Calculated properties

CaRhSi3 (I4mm, tetragonal) was studied in r²SCAN, where its average volume per atom equals 17 A^3/atom.